Computed values

Formula	Symmetry	System	Functional	Remark	Result
Li2FeS2	P3m1	-	DFT-PBE	-	volume per atom 15.9 Å^3/atom
nickel beryllium silicide NiBeSi	P-3m1, No. 164	-	DFT-PBEsol	-	density 5.21 g/cm³; density of states at the Fermi energy 0.38 per eV per atom
SrAlSiH	P-3m1, No. 164	-	r2SCANh	-	net magnetization 0.00 μB per atom
CsTl4I5	R-3m	-	r2SCAN+rVV10	-	bulk modulus 19 GPa
KCa2Cd2P3	R-3m	-	r2SCAN+rVV10	-	net magnetization 0.00 μB per atom
lithium palladium carbide Li2PdC2	Immm, No. 71	-	DFT (r2SCAN)	-	volume per atom 13.9 Å^3/atom
titanium selenide Ti4Se5	P-1, No. 2	treated as non-magnetic	DFT (r2SCAN)	-	heat of formation -1.21 eV atom⁻¹
Cs2PtBi2	Cmcm	-	hybrid DFT (HSE06)	-	computed electronic band gap 0.00 eV
AgMoF8	P21	-	r2SCAN+U	-	largest local moment 0.47 Bohr magnetons; magnetisation μ0M 0.00 T; min(E_non-FM) − EFM -60 meV per magnetic atom
uranium osmium silicide U2OsSi	I4/mmm, No. 139	-	DFT (r2SCAN)	-	net magnetization 0.00 μB per atom
cesium manganese antimonide CsMnSb2	I4/mmm, No. 139	-	DFT (r2SCAN)	-	largest local moment 4.08 Bohr magnetons; magnetisation μ0M 0.00 T; magnitude of the spin polarisation P at the Fermi energy 0.0 %; min(E_non-FM) − EFM -128 meV per magnetic atom
technetium manganese silicide TcMnSi2	P21, No. 4	-	DFT-PBEsol	the magnetic order is undecided	net magnetization 0.34 μB per atom
K4Li3As7Te7O42	P312, No. 149	-	r2SCAN+rVV10	-	heat of formation -1.45 eV atom⁻¹
lithium gold oxide LiAuO	I4/mmm, No. 139	-	DFT (r2SCAN)	-	volume per atom 13.4 Å^3/atom
beryllium palladium bromide BePdBr4	C2/c, No. 15	-	HSE06+D3	-	computed electronic band gap 2.40 eV
ordered HgI0.5Br0.5	I4mm, No. 107	-	r2SCAN+rVV10	-	net magnetization 0.00 μB per atom
titanium oxide Ti2O	P321, No. 150	-	DFT (r2SCAN)	-	net magnetization 0.00 μB per atom
europium gallium fluoride Eu3Ga2F8	I4/mmm, No. 139	-	r2SCAN+rVV10	-	heat of formation -3.40 eV atom⁻¹
ytterbium oxide Yb2O3	Pmma, No. 51	-	DFT-PBEsol	-	energy to promote an f electron to empty band states (Hubbard-I limit) 6.9 eV
HClO	P41, No. 76	-	r2SCAN+D4	-	volume per atom 19.6 Å^3/atom
AgIF6	Fm-3m, No. 225	-	hybrid DFT (HSE06)	-	net magnetization 0.00 μB per atom
BiHfO3Br	P4/nmm, No. 129	-	r2SCANh	-	volume per atom 16.1 Å^3/atom
Hf2Ir6B	Fm-3m	-	DFT-PBE	-	net magnetization 0.00 μB per atom
In2HfBr6	Fm-3m	-	hybrid DFT (HSE06)	-	computed electronic band gap 3.76 eV
Na2SiO3	Cmc21, No. 36	-	DFT (r2SCAN)	-	shear modulus μ 37.5 GPa; Young's modulus (Y) 95 GPa
MgSiTe3	C2/m, No. 12	-	r2SCAN+rVV10	-	heat of formation -0.39 eV atom⁻¹
Gd2Pt11	P6/mmm	-	DFT-PBE	-	density 17.67 g/cm³; energy above the convex hull of competing phases 17 meV atom⁻¹; atomization energy per atom 5.87 eV atom⁻¹; density of states at the Fermi energy 0.73 per eV per atom
BaCoSiO4	P63, No. 173	-	r2SCAN+U	-	volume per atom 15.1 Å^3/atom
RbInGa2	Imm2	-	DFT (r2SCAN)	-	density 4.96 g/cm³; energy above the convex hull of competing phases 41 meV atom⁻¹; atomization energy per atom 2.40 eV atom⁻¹; density of states at the Fermi energy 0.00 per eV per atom
K2CoO3	Cmce	-	r2SCAN+U	-	density 3.03 g/cm³; energy above the convex hull of competing phases -14 meV atom⁻¹
LaIr2Sn2	P4/nmm	-	DFT (r2SCAN)	-	net magnetization 0.00 μB per atom
LaFe4As2	P42/mnm	-	DFT (r2SCAN)	-	largest local moment 2.86 Bohr magnetons; magnetisation μ0M 1.10 T; magnitude of the spin polarisation P at the Fermi energy 55 %; min(E_non-FM) − EFM 40 meV per magnetic atom